Simulation summary

Task: estimate the r²SCAN result for Al on La's site in hexagonal La2O3 in P-3m1 (charge 0, atom: O with 1 Al at 1.79 Å and 3 La at 2.54 to 2.65 Å, 1.8 Å from the defect).
Answer: Bader charge of O (ground state) -1.53 e and change in the Bader charge of O (from the perfect crystal) -0.17 e

Task: estimate the r²SCAN result for a complex of a H interstitial and the O self-interstitial (Hᵢ–Oᵢ) in monoclinic HfO₂ (q = +1, 3-fold coordinated O site, host O–Hf bond lengths 2.04–2.14 Å).
Answer: Bader charge of O (one atom 3.8 Å from the defect's centre) -1.36 e, Bader charge of O (one atom 3.9 Å from the defect's centre) -1.28 e, Bader charge of Hf (one atom 4.1 Å from the defect's centre) 2.65 e and Bader charge of O (one atom 4.3 Å from the defect's centre) -1.34 e

Q: What does r²SCAN give for a complex of a Si-on-In substitution and the O self-interstitial (Si_{In}–Oᵢ) in c-In₂O₃ (charge -1, on the In site with 6 O at 2.13 to 2.23 Å, atom: O with 3 In at 2.07 to 2.10 Å and 1 O at 2.68 Å, 3.1 Å from the defect)?
A: The Bader charge of O (ground state) is -1.27 e and the change in the Bader charge of O (from the perfect crystal) is 0.02 e.

Task: estimate the r²SCAN result for a Mg-on-Al substitution (Mg_{Al}) in alpha-Al₂O₃ (defect charge of -1).
Answer: Bader charge of O (mean over 3 atoms 1.9 Å from the defect's centre) -1.66 e, Bader charge of O (mean over 3 atoms 2.1 Å from the defect's centre) -1.66 e, Bader charge of Al (one atom 2.7 Å from the defect's centre) 2.51 e, Bader charge of Al (mean over 3 atoms 2.8 Å from the defect's centre) 2.51 e, Bader charge of Al (mean over 3 atoms 3.2 Å from the defect's centre) 2.51 e and Bader charge of O (mean over 2 atoms 3.2 Å from the defect's centre) -1.68 e

Q: What does r2SCAN on r2SCAN+rVV10 geometries give for a surface O atom (bonded to Si, and to Ta of the adsorbate; 0.9 Å below the adsorbate-free surface's top heavy atom) beside intact adsorbed TaCl5 on dried amorphous SiO₂ substrate with exposed, strained silicon sites and 1.4 × 10¹⁴ free OH groups per cm² (coverage = 0.69/nm2) (remark: one small patch, and a learned potential made the glass; the surface is metastable, as it has a lower form; at best metastable, as a reacted form is lower; a bond of the surface opens)?
A: The Bader charge of O (ground state) is -1.43 e and the Bader charge of O (with the core hole, counting its charge) is -0.85 e.

Task: estimate the r2SCAN on r2SCAN+rVV10 geometries result for an O atom (bonded to C, and to 3 W of the surface) of intact adsorbed acetone on uncovered (110) face of tungsten (coverage = 0.88/nm2).
Answer: Bader charge of O (ground state) -1.14 e, Bader charge of O (with the core hole, counting its charge) -0.75 e and adsorbate's gain of Bader electrons with the core hole (which overstates the charge transfer) 0.62

Q: What does r²SCAN give for an oxygen divacancy (Vac_{O}–Vac_{O}) in ordered Hf₀.₅Zr₀.₅O₂ in #7 (polar orthorhombic phase, Hf and Zr in alternate (001) planes, charge -2, on the O site with 2 Hf at 2.04 to 2.13 Å and 1 Zr at 2.17 Å and the O site with 2 Hf at 2.13 to 2.25 Å and 2 Zr at 2.13 to 2.26 Å, atom: O with 2 Hf at 2.06 to 2.15 Å and 2 Zr at 2.06 to 2.82 Å, 4.4 Å from the defect) (remark: the vacancy's electrons may be shared out unevenly)?
A: The Bader charge of O (ground state) is -1.31 e and the change in the Bader charge of O (from the perfect crystal) is 0.03 e.

Task: estimate the r2SCAN on r2SCAN+rVV10 geometries result for an O atom (in C5MoO5; bonded to C, and to Si of the surface) of reacted Mo(CO)6 (split into C5MoO5 (on Si) and CO (on Si)) on bare Si(100) in the p(2×2) buckled-dimer reconstruction (coverage = 0.85/nm2) (remark: other products may be lower).
Answer: Bader charge of O (ground state) -1.36 e, Bader charge of O (with the core hole, counting its charge) -0.84 e and adsorbate's gain of Bader electrons with the core hole (which overstates the charge transfer) 0.27